We ran LDA on a sheet of CaSnF2I2 in P4mm (2 layers) (remark: doubtful) and found that its valence band maximum below the vacuum level is 5.46 eV.